TiRu4Ga5 (space group P-3m1, trigonal) | r²SCAN | bulk modulus 167 GPa
Ta4Co6Rh5Ir (space group I-4m2), (111) surface | r²SCAN | work function 4.9 eV